{"compound": "SiC", "space_group": "P6₃mc", "system": "Si vacancy at the Si core of the Frank partial of vacancy type, 4H, 1/4[0001] Burgers vector, ⟨11-20⟩ line, (0001) fault, lowest core configuration found, one defect per 12.3 Å of dislocation line", "method": "HSE06 on r2SCAN geometries", "remark": "not checked against measurements; a neighbour fills the vacancy at the core or in the bulk", "ground-state charge of the core-segregated defect with EF at the middle of the band gap [e]": 1, "lowest-formation-energy charge state in the bulk crystal, EF at midgap [e]": 1, "ε(+2/+1) − E_VBM,bulk at the core [eV]": 1.19, "ε(+1/0) − E_VBM,bulk at the core [eV]": 1.71, "ε(0/-2) − E_VBM,bulk at the core [eV]": 2.15, "ε(+2/+1) − E_VBM in the bulk [eV]": 1.32}